First-principles data

Crystal & System & Method & Remark & Overall energy barrier including desorption (largest rise from any state to a subsequent one) [eV] \\
\hline
OH-terminated α-cristobalite SiO$_2$(101) with 4.9 OH nm⁻² as single silanols & reaction O-AlMe(OiPr)* + OH → O-Al(OiPr)(CH2)* + H2O (hydrogen abstraction by a radical; following O-H* + AlMe2(OiPr) → O-AlMe(OiPr)* + CH4; the grafted Al is bonded to one O and one OH of the surface), simulation cell of area 1.63 nm² & HSE06-D3(BJ)//r2SCAN+rVV10 & not checked against measurements; no saddle was found & 0.92 \\